Calculated properties

Compound	Space group	Case	Theory	Remark	Result
Zn2Cr3GaSe8	R-3m	neutral vacant chromium site, 28-atom cell	vdW-DF2	not the ground state; doubtful: the moment doesn't fit the electron count, so bands are partly filled on this k-mesh	calculated energy separation between the highest filled and lowest empty states 0.000 eV
Cs3KLi2Sb2	Pm	-	PET-MAD-S 1.6 (machine-learned potential)	-	volume per atom 41 Å3/atom